formula; symmetry; theory; remark; result
Sm2Zr2O7; Fd-3m; HSE06; 4f levels left out; calculated band gap 4.91 eV
SrScSi4N7; P63mc, no. 186; r²SCAN; -; net moment 0.00 μB/atom